Computed values

crystal & method & remark & result \\
\hline
P42/mcm AgTaF6(001) on Fm-3m Rb2PtCl6(100) & r2SCAN+rVV10 with HSE06 band edges & - & valence band offset ΔE$_{v}$ (positive if lower in Rb$_{2}$PtCl$_{6}$) 0.06 eV; conduction band offset ΔE$_{c}$ (positive if lower in Rb$_{2}$PtCl$_{6}$) 2.24 eV \\
Co(0001) on Ru-ended RuSi(111) (caesium chloride structure) & r2SCAN+rVV10 & this method failed its lab check & work of separation W$_{sep}$ 3.58 J/m²; interfacial work of adhesion (bounded above by 2γ of the metal) 3.58 J/m²; contact angle 66 deg \\
hexagonal CdSe(0001)A covered by MAX-phase Ti$_{2}$GaN(0001) & r2SCAN+rVV10 & - & closest atomic contact across the interface 2.47 angstrom; interfacial dipole 0.59 eV \\
tetragonal CdZnTe$_{2}$(100) [zincblende (110)] covered by orthorhombic Pd$_{3}$B(001) & r2SCAN+rVV10 & this method failed a lab check: work of separation & work of separation W$_{sep}$ 1.38 J/m² \\